First-principles data

HSE06 run on MgGeBi2 (I-42d) finished: formation energy per atom = 0.04 eV atom⁻¹
PET-OMat-S (machine-learned potential) run on Ba3Cr2S6 (I4/mmm) finished: formation energy per atom = -1.42 eV atom⁻¹
MS-PBEl run on Sr3CaS2O2 (Cmmm, orthorhombic) finished: formation energy per atom = -2.20 eV atom⁻¹
HSE06 run on HgCu2SiS2Se2 (Fmm2) finished: formation energy per atom = -0.46 eV atom⁻¹
HSE06 run on ScCuRhSi2 (I-4m2, tetragonal) finished: formation energy per atom = -0.81 eV atom⁻¹
PET-OMat-S (machine-learned potential) run on Mn4Zn3GaSi4 (Amm2) finished: formation energy per atom = -0.15 eV atom⁻¹
HSE06 run on RaBaSe2 (R-3m, rhombohedral) finished: formation energy per atom = -2.21 eV atom⁻¹
HSE06 run on Mn3SnAs (P-4m2, tetragonal) finished: formation energy per atom = -0.10 eV atom⁻¹
HSE06 run on RbK2Bi (Fm-3m, cubic) finished: formation energy per atom = -0.42 eV atom⁻¹
PBEsol run on TaWTiRu (F-43m, cubic) finished: formation energy per atom = -0.13 eV atom⁻¹
HSE06 run on ScTiRu (P-62m, hexagonal) finished: formation energy per atom = -0.47 eV atom⁻¹
LDA run on BaPdAs2 (Cmcm) (remark: doubtful: it includes the strain energy of another functional's geometry) finished: formation energy per atom = -0.88 eV atom⁻¹
r2SCAN run on Ti2IrAl5 (C222, orthorhombic) finished: formation energy per atom = -0.53 eV atom⁻¹
rSCAN run on Nb2W2VC5 (P3m1, trigonal) finished: formation energy per atom = -0.22 eV atom⁻¹
OFR2 run on Ag3Ga (Pm-3m, cubic) finished: formation energy per atom = 0.01 eV atom⁻¹
LAK run on CuPO4 (I-4) (remark: doubtful: it includes the strain energy of another functional's geometry) finished: formation energy per atom = -1.65 eV atom⁻¹
rev-vdW-DF2 run on PoCl (C2/m) (remark: doubtful: it includes the strain energy of another functional's geometry) finished: formation energy per atom = -0.51 eV atom⁻¹
r2SCAN run on BaRuCoAs2 (I-4m2, tetragonal) finished: formation energy per atom = -0.72 eV atom⁻¹
LDA run on BAl2As3 (P3m1, trigonal) finished: formation energy per atom = -0.11 eV atom⁻¹
SCAN+rVV10 run on AgCu (Pm-3m) finished: formation energy per atom = 0.12 eV atom⁻¹
PET-OMat-S (machine-learned potential) run on Cs2Na3LiBiAs (Pm, monoclinic) finished: formation energy per atom = -0.39 eV atom⁻¹
r2SCAN run on Ge4PbC3 (P3m1, trigonal) finished: formation energy per atom = 0.82 eV atom⁻¹
HSE06 run on TiRh2In (P4/mmm, tetragonal) finished: formation energy per atom = -0.88 eV atom⁻¹
r2SCAN run on CaBO3 (P1, triclinic) finished: formation energy per atom = -2.61 eV atom⁻¹